Computed values

fluorinated β-Ga2O3(010) surface carrying 2.9 terminal plus 8.7 bridging F per nm², surface Ga atom (bonded to 3 F and 3 O; 1.5 Å below the adsorbate-free surface's top heavy atom) beside reacted SiMe3Cl (split into C3H9Si (on F) and Cl (on Ga)), at a coverage of 0.73/nm² by HSE06 ΔSCF on r2SCAN+rVV10 geometries (remark: its lab check passed, but had no case like this; the surface is metastable, as it has a lower form; its calibration, in a metal, may not carry over; other products may be lower) → core-level Ga 2p3/2 binding energy (from the vacuum level of the adsorbate-free surface, calibrated to one measured line) 1124.66 eV